First-principles data

reaction Ir(C2H4)2(acac)(g) + 1/2 chd(g) → Ir(s) + Hacac(g) + 1/2 C6H6(g) + 2 C2H4(g), Hacac: acetylacetone (enol), acac: acetylacetonate, chd: 1,3-cyclohexadiene | ωB97M-V with measured sublimation enthalpies (remark: this method missed its lab check) | enthalpy of reaction at 298 K -0.65 eV
the reaction Ru(PhEt)(chd)(g) → Ru(s) + PhEt(g) + C6H6(g) + H2(g), PhEt: ethylbenzene, chd: 1,3-cyclohexadiene | CCSD(T) with measured sublimation enthalpies | enthalpy of reaction at 298 K -0.74 eV
reaction Mo(acac)3(g) + 18 N2O(g) → Mo(s) + 9 CO2(g) + 6 CO(g) + 21/2 H2(g) + 18 N2(g), acac: acetylacetonate | ωB97M(2) with measured sublimation enthalpies (remark: the same calculation in ωB97M-V missed its lab check) | enthalpy of reaction at 298 K -46.26 eV
reaction NiCp2(g) + 1/2 Si2H6(g) → NiSi(s) + 2 CpH(g) + 1/2 H2(g) | ωB97M(2) with measured sublimation enthalpies and rev-vdW-DF2's formation energy of the solid (remark: the same calculation in ωB97M-V missed its lab check) | enthalpy of reaction at 298 K -1.12 eV
net deposition reaction MoCl4 (g) + 6 SiH2Cl2 (g) -> MoSi2 (s) + 4 SiCl4 (g) + 6 H2 (g) | CCSD(T) with measured sublimation enthalpies and rev-vdW-DF2's formation energy of the solid | enthalpy of reaction at 298 K -5.75 eV
rhodium deposition via RhH(CO)4(g) + 9/2 O3(g) → Rh(s) + 4 CO2(g) + 9/2 O2(g) + 1/2 H2O(g) | ωB97M(2) with measured sublimation enthalpies (remark: the same calculation in ωB97M-V missed its lab check) | enthalpy of reaction at 298 K -19.83 eV
reaction TiCpCl3(g) + 5/2 [AlCl3]2(g) + 15/2 H2(g) → Al3Ti(s) + AlCp(g) + AlCl3(g) + 15 HCl(g) | CCSD(T) with measured sublimation enthalpies and rev-vdW-DF2's formation energy of the solid | enthalpy of reaction at 298 K 19.53 eV
reaction Nb(CH3)3Cl2(g) + 3 SiH3N(CH3)2(g) → NbSi2(s) + 3 CH3NCH2(g) + SiCl2(g) + 9/2 H2(g) + 3 CH4(g) | CCSD(T) with measured sublimation enthalpies and rev-vdW-DF2's formation energy of the solid | enthalpy of reaction at 298 K 0.17 eV
reaction Co(Me-amd)2(g) + 2/3 Si3H8(g) → CoSi2(s) + HMe-amd(g) + CH3NCNCH3(g) + 1/2 C2H4(g) + 8/3 H2(g), HMe-amd: N,N'-dimethylacetamidine, Me-amd: N,N'-dimethylacetamidinate | ωB97M(2) with measured sublimation enthalpies and rev-vdW-DF2's formation energy of the solid (remark: the same calculation in ωB97M-V missed its lab check) | enthalpy of reaction at 298 K -1.26 eV
net deposition reaction Ni(CH2CHCH2)2 (g) + 2 SiH4 (g) -> NiSi2 (s) + 3 C2H2 (g) + 6 H2 (g) | ωB97M(2) with measured sublimation enthalpies and rev-vdW-DF2's formation energy of the solid (remark: the same calculation in ωB97M-V missed its lab check) | enthalpy of reaction at 298 K 5.02 eV
the reaction Al(CH3CH(CH2)CH3)3(g) + CoCp(CO)2(g) → CoAl(s) + CpH(g) + CH3CH(CH3)CH3(g) + 2 CH3C(CH2)CH3(g) + 2 CO(g) | ωB97M(2) with measured sublimation enthalpies and rev-vdW-DF2's formation energy of the solid (remark: the same calculation in ωB97M-V missed its lab check) | enthalpy of reaction at 298 K 2.52 eV
reaction Ti(N(CH3)2)2Cl2(g) + 3 SiH3N(CH3)2(g) → TiSi2(s) + 5 CH3NCH2(g) + SiCl2(g) + 7 H2(g) | ωB97M(2) with measured sublimation enthalpies and rev-vdW-DF2's formation energy of the solid (remark: the same calculation in ωB97M-V missed its lab check) | enthalpy of reaction at 298 K 7.64 eV